When the Si-C pair (Si on Cu's site and interstitial C) in Cu (space group Fm-3m) (108-site supercell, 3.29 Å apart, sharing 3 host neighbours, C beside 6 Cu) is calculated with RPBE on rescaled r2SCAN geometries (remark: not checked against measurements), the binding energy (positive for attraction) is -0.086 eV. We ran RPBE on r2SCAN+rVV10 geometries on one Pt atom on free-standing monolayer 1H-MoS2 with one S vacancy in the upper face, at 6% biaxial tension (remark: the same calculation in r2SCAN+rVV10 missed its lab check) and found that its adsorption energy at the most stable site, relative to the isolated atom (positive = bound) is 5.41 eV and its energy at the top of the pass-through barrier, relative to the atom far from the sheet is -2.91 eV. When one Au atom on unsupported perfect graphene is calculated with RPBE on r2SCAN+rVV10 geometries (remark: the same calculation in r2SCAN+rVV10 missed its lab check), the adsorption energy at the most stable site, relative to the isolated atom (positive = bound) is -0.21 eV and the energy at the top of the pass-through barrier, relative to the atom far from the sheet is 10.12 eV. When one Mo atom on free-standing monolayer 1H-WSe2 with one W vacancy is calculated with rev-vdW-DF2 on r2SCAN+rVV10 geometries (remark: the same calculation in r2SCAN+rVV10 missed its lab check), the adsorption energy at the most stable site, relative to the isolated atom (positive = bound) is 12.41 eV, the energy at the top of the pass-through barrier, relative to the atom far from the sheet is -4.16 eV, the energy change from an adatom on the pristine sheet to the most stable site is -11.58 eV and the ΔE_TS for passing through the sheet (ref. adatom on pristine sheet) is -3.33 eV. When Li/h-BN (one Li atom, pristine unsupported monolayer) is calculated with HSE06+rVV10 on r2SCAN+rVV10 geometries (remark: the same calculation in r2SCAN+rVV10 missed its lab check), the adsorption energy at the most stable site, relative to the isolated atom (positive = bound) is 0.14 eV and the energy at the top of the pass-through barrier, relative to the atom far from the sheet is 6.72 eV. We ran r2SCAN+rVV10 on K single atom + V_S(top) + V_S(bottom), nearest pair, in free-standing 1T-TiS2 monolayer (remark: this method missed its lab check; the empty opening is metastable; a site away from the opening is lower) and found that its adsorption energy at the most stable site, relative to the isolated atom (positive = bound) is 3.09 eV, its energy change on moving one K atom from the bulk to its most stable site is -2.17 eV and its energy change from an adatom on the pristine sheet to the most stable site is 0.36 eV. We ran HSE06+rVV10 on r2SCAN+rVV10 geometries on one Ag atom on free-standing monolayer 1H-WS2 with a vacancy of one W and three of its S neighbours (cut from the upper face) (remark: the same calculation in r2SCAN+rVV10 missed its lab check) and found that its adsorption energy at the most stable site, relative to the isolated atom (positive = bound) is 2.48 eV, its energy at the top of the pass-through barrier, relative to the atom far from the sheet is -1.99 eV, its energy change from an adatom on the pristine sheet to the most stable site is -1.91 eV and its ΔE_TS for passing through the sheet (ref. adatom on pristine sheet) is -1.43 eV. When single Ta atom on freestanding 1T-PtSe2 monolayer with one Se vacancy in the top Se layer is calculated with HSE06+rVV10 on r2SCAN+rVV10 geometries (remark: the same calculation in r2SCAN+rVV10 missed its lab check; a lower state that displaces an atom of the sheet isn't counted; a site away from the opening is lower), the adsorption energy at the most stable site, relative to the isolated atom (positive = bound) is 7.79 eV. When one Ag atom on free-standing graphene with a trivacancy is calculated with rev-vdW-DF2 on r2SCAN+rVV10 geometries (remark: the same calculation in r2SCAN+rVV10 missed its lab check), the adsorption energy at the most stable site, relative to the isolated atom (positive = bound) is 2.89 eV, the energy at the top of the pass-through barrier, relative to the atom far from the sheet is -2.10 eV, the energy change from an adatom on the pristine sheet to the most stable site is -2.72 eV and the ΔE_TS for passing through the sheet (ref. adatom on pristine sheet) is -1.94 eV. We ran HSE06+rVV10 on r2SCAN+rVV10 geometries on single iridium adatom on suspended monolayer MoS2 (1H polytype) without defects (remark: the same calculation in r2SCAN+rVV10 missed its lab check) and found that its adsorption energy at the most stable site, relative to the isolated atom (positive = bound) is 3.03 eV and its energy at the top of the pass-through barrier, relative to the atom far from the sheet is -0.28 eV. When atomic fluorine (one atom) on free-standing pristine ML 1H-WS2 is calculated with rev-vdW-DF2 on r2SCAN+rVV10 geometries (remark: barely checked against measurements), the E_b (most stable site, vs. free atom, positive when bound) is 1.68 eV and the energy relative to ½ F2 (at its deepest site) is -0.50 eV. We ran rev-vdW-DF2 on r2SCAN+rVV10 geometries on single Re atom on freestanding 1H-MoS2 monolayer with one S vacancy in the top S layer (remark: the same calculation in r2SCAN+rVV10 missed its lab check; a second code binds it more weakly; a lower state that displaces an atom of the sheet isn't counted) and found that its adsorption energy at the most stable site, relative to the isolated atom (positive = bound) is 4.60 eV. We ran r2SCAN+rVV10 on Ni on free-standing pristine graphene under +4% biaxial strain (tensile) (remark: this method missed its lab check) and found that its adsorption energy at the most stable site, relative to the isolated atom (positive = bound) is 1.66 eV, its energy at the top of the pass-through barrier, relative to the atom far from the sheet is 3.11 eV, its energy change on moving one Ni atom from the bulk to its most stable site is 3.19 eV and its formation energy of the pass-through transition state, referenced to bulk Ni is 7.96 eV. When single Ru atom on freestanding 1H-MoS2 monolayer with two adjacent S vacancies in the top S layer is calculated with HSE06+rVV10 on r2SCAN+rVV10 geometries (remark: the same calculation in r2SCAN+rVV10 missed its lab check), the adsorption energy at the most stable site, relative to the isolated atom (positive = bound) is 4.80 eV, the energy at the top of the pass-through barrier, relative to the atom far from the sheet is -1.54 eV, the energy change from an adatom on the pristine sheet to the most stable site is -2.31 eV and the ΔE_TS for passing through the sheet (ref. adatom on pristine sheet) is 0.95 eV. When single Ir atom on freestanding monolayer 1H-MoTe2 with an O_Te substitutional defect in the upper face is calculated with HSE06+rVV10 on r2SCAN+rVV10 geometries (remark: the same calculation in r2SCAN+rVV10 missed its lab check), the adsorption energy at the most stable site, relative to the isolated atom (positive = bound) is 5.17 eV and the energy change from an adatom on the pristine sheet to the most stable site is -1.81 eV. When the substitutional Al-Al pair on Mo sites in Mo (space group Im-3m) (108-site supercell, 2.76 Å apart, on lattice sites 2.73 Å apart, sharing no host neighbours) is calculated with r2SCAN (remark: this method missed its lab check on indium's pairs in Cu and Ag), the binding energy (positive for attraction) is -0.330 eV.